Calculated properties

compound  case  functional  remark  U_eff = E(q+1) + E(q−1) − 2E(q) at q = +1 [eV]
C interstitial near the nitrided SiO₂/4H-SiC interface on the polar faces  5.9 Å into the 4H-SiC from interface 1, the Si face, (0001), of 4H-SiC against nitrided SiO2, bonded to 1 C + 2 Si at charge +2, bonded to 1 C + 3 Si at charge -2  DFT (r2SCAN)  one site in one model; the same calculation in HSE06 missed its lab check  0.63